Calculated properties

RPBE//rev-vdW-DF2 run on the reaction Hf(MeCp)2(NH2)* → Hf(MeCp)(NH2)* + (MeCp)* on Hf/N-terminated HfN(100) (remark: only an estimate, as no saddle converged) finished: forward barrier E_a,fwd, referenced to the adsorbed reactant = 0.13 eV
G0W0 from r2SCAN + r2SCAN relaxation energies run on zinc-blende SeZn [F-43m, #216], Ge-for-Se substitution (remark: a charge may not be stable; an unsure finite-size correction; may be too deep; the host's gap may be too narrow; not converged with the cell's size; not checked against measurements) finished: trap level E_t − E_v (+4/+2) = 0.24 eV
r2SCAN with HSE06 band edges + a polaron self-interaction correction run on cubic MgSe4Zn3 [P-43m, #215], Na-for-Mg substitution, an ordered alloy, in the growth that favours it most, with chemical potentials relative to the elements of -1.96 eV for Na and -2.9 eV for Mg (remark: not converged with the cell's size; not checked against measurements) finished: defect formation energy at the valence band maximum (q = 0) = 1.33 eV
HSE06 on r2SCAN geometries run on amorphous indium-gallium oxide (1:1 In:Ga), O atom (bonded to 3 In and 1 Ga at 1.99 to 2.38 Å), defect-free, quenched sample 8 (remark: such values missed their lab check; a learned potential made the glass) finished: C_Q(¹⁷O) = 1.59 MHz
RPBE//rev-vdW-DF2 run on the reaction HCOOH* → HCO* + OH* on Ru(10-15) precovered with 1.2 chd per nm², 1.69 nm² cell, chd: 1,3-cyclohexadiene (remark: any barrier to entering the layer is left out) finished: transition-state energy relative to the gas-phase reactant = 0.08 eV
HSE06 run on wurtzite GaN [P63mc], Rh on Ga's site, charge +1, spin 1/2, about C1 symmetry, nucleus: Ga with 4 N at 1.94 to 1.99 Å, 3.24 Å from the atom with the most spin finished: nuclear quadrupole coupling constant (NQCC) of gallium-69 = 12.5 MHz, electric field gradient asymmetry parameter = 0.46, Voronoi atomic spin population ρ = 0.004 electrons, s-projected spin magnetization within the atom's PAW sphere = 0.001 electrons, l = 1 component of the spin population in the atom's PAW sphere = 0.004 electrons, atomic d spin population ρ_d (PAW sphere) = 0.001 electrons
PBEsol run on scandium-doped wurtzite ZnO (8.33% of the cation sites) with 4.17% compensating cation vacancies, stress-free, one quasi-random Zn42Sc4O48 cell, single domain (remark: the same calculation in r2SCAN+rVV10 missed its lab check) finished: piezoelectric charge coefficient (d31) = -17.4 pm/V, piezoelectric charge coefficient (d15) = -11.0 pm/V
PBEsol on HSE06 geometries run on zinc-blende GaP, Si-Si pair (Si(Ga)–Si(Ga)), charge +1, spin 1/2, about C2v symmetry, nucleus: P with 4 Ga at 2.34 to 2.36 Å, 5.9 Å from the atom with the most spin, mean of 2 alike (remark: the isotropic part lacks core polarization; in a test radical the isotropic part was over 25% off the all-electron value) finished: ³¹P Fermi contact hyperfine constant = 94.5 MHz, ³¹P dipolar HFC A_dip (A∥ = A_iso + 2A_dip) = 3.55 MHz
PBEsol run on OH-covered monoclinic HfO2(-111) (2.3 terminal OH nm⁻², 2.3 bridging OH nm⁻²), band of the Hf-O stretch of O bonded to two Hf and Ru (the lower in wavenumber of 2 such; one mode per cell) at the reacting site after the step O-H* + RuCp2 → O-Ru(C5H5)* + CpH, 1.3 nm² cell (remark: such values missed their lab check in r2SCAN+rVV10; the product may have lower forms; less sure, as it couples to atoms that were held) finished: harm. freq. = 502 cm⁻¹
PBEsol ΔSCF on r2SCAN+rVV10 geometries run on hydroxylated m-ZrO2(-111) slab with 4.5 bridge-bonded OH per nm² of surface, surface O atom (bonded to 2 Zr, and to Hf of the adsorbate; 0.4 Å below the adsorbate-free surface's top heavy atom) beside the adsorbed product of the step O-H* + O-Hf(NMe2)3* → (O)2Hf(NMe2)2* + HNMe2 (earlier: Hf(NMe2)4 binds at O-H and loses NMe2 as HNMe2), coverage 0.75 per nm² (remark: its lab check passed, but had no case like this; the product may have lower forms) finished: BE(O 1s) relative to E_vac of the surface prior to adsorption (single-line experimental calibration) = 534.43 eV, O 1s binding energy shift relative to the substrate peak = -0.40 eV
a mean-field microkinetic model on RPBE//rev-vdW-DF2 (worse than guessing on published processes) run on thermal ALD of Pt on Pt(111) from Pt(acac)2, then B2H6, doses: 10 Pa for 2 s then 100 Pa for 10 s, with 5 s purges, acac: acetylacetonate (remark: this model missed its lab check; the model has no sink for the precursor's carbon, so any that stays limits growth; saturation is unsure, as dense layers rebuild the surface; no growth of Pt, with solid B favoured; that may be false, as this functional puts deposition too far uphill) finished: net per-cycle Pt growth at 100 °C = 0.00 atoms/nm², net per-cycle Pt growth at 200 °C = 0.00 atoms/nm², net per-cycle Pt growth at 300 °C = 0.00 atoms/nm², net per-cycle Pt growth at 400 °C = 0.00 atoms/nm²
HSE06 run on diamond cubic Si [Fd-3m], S on Si's site next to Sb on Si's site, charge 0, spin 1/2, about C3v symmetry, nucleus: Si with 4 Si at 2.34 to 2.36 Å, 5.83 Å from the atom with the most spin, mean of 3 alike (remark: the cell is far too small for this state; the isotropic part lacks core polarization) finished: smallest-magnitude principal value of the ²⁹Si hyperfine tensor = -19.5 MHz, ²⁹Si principal hyperfine coupling constant (intermediate in magnitude) = -19.7 MHz, largest-magnitude principal component of A(²⁹Si) = -20.7 MHz
HSE06 run on pseudomorphic Ge on Si(001), Ge atom (bonded to 2 Si at 2.41 to 2.57 Å and 2 Ge at 2.44 Å; 4.2 Å from the defect's centre; 0.6 Å into the Ge from the interface) at interstitial H (charge -1; 1.9 Å into the Si from the interface) in a stack (remark: one small model of the interface) finished: IAO partial charge on Ge in the ground state = -0.14 e
r²SCAN run on amorphous multicomponent oxide with In, Ga and Zn cations in a mole ratio of 2:3:1, O atom (bonded to 1 In, 2 Ga and 1 Zn; 3.74 Å from the defect) at an O vacancy with one H 5.5 Å away (charge +1; as H on metal; the missing O was bonded to 1 In and 2 Ga; the metals nearest to the vacant site are Ga at 1.8 Å, Ga at 2.1 Å, In at 2.3 Å, Ga at 2.8 Å and Ga at 3.3 Å) (remark: not checked against measurements; a learned potential made the glass; without the cell's charged background, about 0.2 eV higher per unit of positive charge; with the core hole its sign may differ) finished: O 1s XPS binding energy shift (initial-state approximation) referenced to the mean of all O sites in the defect-free film = 0.63 eV, initial-state O 1s core-level binding energy shift relative to the same atom in the defect-free structure = 0.01 eV
r²SCAN run on tetragonal NTi2 [P42/mnm, #136], vacancy-mediated migration of Ir, on Ti's site, paired with a vacancy of Ti finished: magnetic moment of Ir at the transition state = 0 μB, relaxation volume ΔV_rel at the transition state = -3.8 Å3, closest Ir-N contact in the saddle-point configuration = 2.04 angstrom
r²SCAN run on zircon-type HfO4Si, Ti-vacancy pair (Ti(Hf)–V(O)), in its lowest form at each charge (remark: not checked against measurements) finished: defect relaxation volume in charge state +2 at E_F = E_VBM = -3.0 Å3, relaxation volume in charge state +2 with the Fermi level at the conduction band minimum = 4.9 Å3, strain derivative of the defect formation energy, dE_f/dε, for biaxial tension in the (001) plane, q = +2, E_F at the VBM = 49 meV/%, lowest slope of formation energy vs. tensile strain among defect orientations, uniaxial stress along [100], charge +2, Fermi level at the valence band maximum = -81 meV/%, formation energy change per unit tensile strain under [100] uniaxial stress, highest value over orientations, q = +2, E_F at the valence band maximum = 127 meV/%